{"compound": "Ba2LaPt3Sn3", "space_group": "R32", "method": "MS-PBEl", "remark": "doubtful: the cell and its end members may not have kept one structure", "excess enthalpy over a mechanical mixture of P-6m2 BaPtSn and P-6m2 LaPtSn [meV/atom]": 45.96}